{"formula": "Ga on As's site near the interface of pseudomorphic Al0.25Ga0.75As on GaAs(001)", "case": "4.9 Å into the Al0.25Ga0.75As from interface 1, at a site bonded to 1 Al + 3 Ga", "xc": "HSE", "remark": "one site in one model; this method missed its lab check", "trap energy ET − Ev in GaAs band-edge reference, vertical transition -1 → -2 [eV]": 1.00, "E_relax after vertical transition (-1 → -2) [eV]": 0.25, "trap energy ET − Ev in GaAs band-edge reference, vertical transition -2 → -1 [eV]": 0.53, "E_relax after vertical transition (-2 → -1) [eV]": 0.22, "total mass-weighted displacement, -1/-2 [amu^½ Å]": 2.5}